Calculated properties

Si DB (SiO2≡Si•) near the SiO$_2$/strained Si$_{0.75}$Ge$_{0.25}$(110) interface (Si$_{0.75}$Ge$_{0.25}$ lattice-matched to Si), z = 1.4 Å into amorphous SiO$_2$, with z = 0 at interface 1 / HSE06 (remark: one site in one model; this method missed its lab check) / vertical charge transition level above the Si$_{0.75}$Ge$_{0.25}$ VBM (charge +1 → 0): 0.98 eV / lattice relaxation energy following the vertical +1 → 0 transition: 0.63 eV / total mass-weighted displacement, +1/0: 3.5 amu^½ Å
a Si dangling bond (backed by two Si and one Ge) near the interface of HfO2/SiO2 on Si0.75Ge0.25(001) strained to Si, 0.5 Å into the Si0.75Ge0.25 from interface 1, the upper (001) face of Si0.75Ge0.25 against SiO2 / HSE06 (remark: one site in one model; one charge is only metastable; this method failed its lab check on Si and SiC) / vertical charge transition level above the Si$_{0.75}$Ge$_{0.25}$ VBM (charge +1 → 0): 0.39 eV / lattice relaxation energy following the vertical +1 → 0 transition: 0.48 eV / total mass-weighted displacement, +1/0: 4.7 amu^½ Å
a Si vacancy near the interface of pseudomorphic Si0.75Ge0.25 on Si(001), 3.4 Å into the Si0.75Ge0.25 from interface 1, at a site bonded to 4 Si / HSE06 (remark: one site in one model; one charge is only metastable; this method missed its lab check) / vertical charge transition level above the Si$_{0.75}$Ge$_{0.25}$ VBM (charge +2 → +1): -0.10 eV / lattice relaxation energy following the vertical +2 → +1 transition: 0.15 eV / total mass-weighted displacement, +2/+1: 3.5 amu^½ Å